Simulation summary

Crystal, Symmetry, Case, Functional, Remark, Result
TiN(111) where the next N layer is entirely NH, -, "reaction N-Ti(C5H5)(NMe2)2* + NH3 → N-Ti(C5H5)(NH2)(NMe2)* + HNMe2 (co-reactant's ligand exchange; following N-H* + TiCp(NMe2)3 → N-Ti(C5H5)(NMe2)2* + HNMe2; the grafted Ti is bonded to one N of the surface), surface cell area 0.93 nm²", r2SCAN+rVV10, -, zero-point correction to the activation barrier (from the adsorbed state) -0.10 eV; zero-point correction to the transition-state energy (relative to the separated reactants) -0.05 eV; zero-point correction to the adsorption energy before reaction 0.05 eV; zero-point correction to the reaction energy (from the separated reactants to the separated products) 0.01 eV
cubic yttrium oxide, "Ia-3, cubic", "Si-Si pair (Si_Y–Si_Y), charge +2, C1 symmetry, local vibrational mode: the highest of 8", r²SCAN, "its lab check passed, but had no case like this", isotope shift of the harmonic wavenumber (³⁰Si in place of ²⁸Si at both of the defect's Si) -9.5 cm-1; isotope shift of the harmonic wavenumber (¹⁸O in place of ¹⁶O at an O 1.66 Å from the defect's Si) -15.0 cm-1
gamma-indium monoselenide, -, "Bi-for-Se substitution (Bi_Se), site 3a, first shell 3 × In at 2.65 Å on average, μi = μi(elemental)", HSE06, not checked against measurements, formation energy with Fermi level in mid gap 2.06 eV; most stable charge with Fermi level in mid gap -1 e; formation energy with Fermi level at valence band top (charge 0) 2.41 eV; formation energy with Fermi level at valence band top (charge -1) 2.63 eV
Ta(CH3)3Cl2* on Si-terminated TaSi2(10-12) precovered by N(CH3)2* at 3.9 nm⁻², -, 1.53 nm² surface supercell, RPBE//rev-vdW-DF2, the same calculation in rev-vdW-DF2 missed its lab check on clean surfaces, adsorption energy (negative if bound) 0.42 eV
aqueous cleavage of the Ge-Ge bond of Ge(OGeH3)(GeH3)2-GeH3 (a cluster model of germanium under its native oxide) by F⁻, -, "adduct-free direct pathway, 1 M etchant, 3 added explicit waters", ωB97M-V/SMD//B3LYP-D4, this method missed its lab check, electronic energy of the reactant complex relative to the separated reactants -39.9 kJ/mol; electronic energy of the intermediate relative to the separated reactants (with the bond broken and a new group on the center) 41.3 kJ/mol; electronic energy of the second transition state relative to the separated reactants (Ge-O forms and H transfer) 72.0 kJ/mol; electronic energy of the product complex relative to the separated reactants -23.1 kJ/mol
ZnSe (F-43m) with Na replacing 3.12% of the Zn atoms (6.9×10²⁰ cm⁻³), -, "periodic neutral impurities, r2SCAN lattice of the undoped host, spin-orbit coupling neglected", r²SCAN, not checked against measurements, Fermi level below the valence band edge 0.124 eV; Fermi level below the conduction band edge 2.005 eV
Ru (ruthenium), "P63/mmc, hexagonal", "Cl-H pair (Cl off-centre on a vacant Ru site and interstitial H), 96-atom host supercell", RPBE on rescaled r2SCAN geometries, not checked against measurements; may include binding to the vacancy beside Cl, "binding energy (of the most stable configuration found, positive if they attract) 0.287 eV"
Al2SbAs, "P-4m2, tetragonal", "interstitial Ag (Ag_i), ordered alloy, elemental reference states for all atomic chemical potentials", rev-vdW-DF2 with HSE06 band edges, a lower state may be missing; not checked against measurements, formation energy with Fermi level in mid gap 1.21 eV; most stable charge with Fermi level in mid gap 1 e
HfZrO4, Pc, "Ga on Hf's site next to N on O's site, an ordered alloy, in its lowest form at each charge", r²SCAN, not checked against measurements, "lowest principal value of the elastic dipole (positive if it expands the crystal) (charge +2, Fermi level at the valence band top) -2.7 eV; middle principal value of the elastic dipole (positive if it expands the crystal) (charge +2, Fermi level at the valence band top) 4.8 eV; highest principal value of the elastic dipole (positive if it expands the crystal) (charge +2, Fermi level at the valence band top) 9.4 eV"
"amorphous mixed oxide of indium, gallium and zinc in the atomic proportions 1:3:2", -, "O atom (bonded to 1 In, 1 Ga and 1 Zn; 3.20 Å from the defect) at an O vacancy holding one H (charge -1; as H on metal; the missing O was bonded to 2 Ga and 1 Zn; nearest metals Ga at 1.5 Å, Ga at 1.6 Å, Zn at 2.0 Å, Ga at 3.5 Å and Zn at 3.5 Å)", LAK on r2SCAN geometries, "such values missed their lab check; a learned potential made the glass; metals trap two of the electrons, and in HSE06 such forms are almost never as stable as charge +1", quadrupole coupling C_Q of ¹⁷O 5.07 MHz
"hydroxylated α-Al2O3(1-102), with 4.1 terminal OH and 4.1 bridging OH per nm²", -, "C atom (bonded to 3 H and O) of intact adsorbed MeOH, coverage 0.82 per nm²", r2SCAN ΔSCF on r2SCAN+rVV10 geometries, not checked against measurements, core-level C 1s binding-energy shift (relative to C bonded to 3 H and O in gaseous MeOH) -0.57 eV; initial-state part of the C 1s shift (relative to C bonded to 3 H and O in gaseous MeOH) 0.70 eV; final-state (screening) part of the C 1s shift (relative to C bonded to 3 H and O in gaseous MeOH) -1.27 eV
α-quartz SiO2(10-10) with 7.6 vicinal silanols per nm², -, "etch step (*O)SiF3 + HF(g) → *OH + SiF4(g) (HF breaking the last Si-O back bond, with a neighbouring group of the surface as the proton's relay; once the site has reacted with 2 HF), 1.31 nm² cell", HSE06-D3(BJ)//r2SCAN+rVV10 with a ωB97M-V cluster correction, r2SCAN+rVV10 missed its lab check on barriers; a better way to the gas may need less; a higher saddle may lie on the way; other bonds change too; the saddle covers only a later part of the step, "overall barrier (largest rise from any state to a later one, desorption included) 0.81 eV"
SiH3SiH2SiH2 adsorbed on Ni/Si-terminated NiSi(111) precovered with 0.6 iPr-dad per nm², -, "1.54 nm² cell, iPr-dad: 1,4-diisopropyl-1,4-diazabutadiene", optB88-vdW//rev-vdW-DF2, the same calculation in rev-vdW-DF2 missed its lab check on clean surfaces; the clean surface's cell may differ in width, change in adsorption energy from the clean surface (positive if weaker) -0.13 eV
zinc blende silicon carbide, -, "Y-for-Si substitution (Y_Si), defect charge +1, spin moment 2 μB, concentration 1·10²⁰ cm⁻³, neglecting scattering by free electrons and holes", r2SCAN + T-matrix and Boltzmann transport, this method missed its lab check on dopants that give free carriers; the defect's scattering is probably a little low; leaves out scattering by the defect's spin or reorientation; may not be converged in the phonon mesh, lattice thermal conductivity at 200 K 210 W/(m K); lattice thermal conductivity at 400 K 143 W/(m K); lattice thermal conductivity at 600 K 108 W/(m K)
"Ga/Cl co-substituted TiO2 (α-PbO2 type, 16 f.u., 1 Ga replacing Ti and 1 Cl replacing O)", -, "stress-free P1 structure, lowest-energy arrangement identified", r2SCAN+rVV10, not checked against measurements; the α-PbO2-type cell's phonons weren't tested, shortest lattice constant 4.568 Å; middle lattice constant 4.914 Å; longest lattice constant 5.541 Å; volume per formula unit 31.09 Å³; largest displacement from an ideal site 0.36 Å
Ga-Zn-O in the amorphous phase (Ga:Zn at. ratio 2:1), -, "O atom (bonded to 2 Ga and 1 Zn at 1.80 to 1.98 Å), no defects, quench #6", HSE06 on r2SCAN geometries, such values missed their lab check; a learned potential made the glass, quadrupole coupling C_Q of ¹⁷O 5.38 MHz